DFT results

crystal	space group	system	method	remark	E − E(Pmm2 order, 44% unlike pairs) [meV atom⁻¹]
W2MoCrC4	Pmm2	Pmm2 order with 67% unlike pairs	DFT (LDA)	doubtful: it includes the strain energy of another functional's geometry	-7.384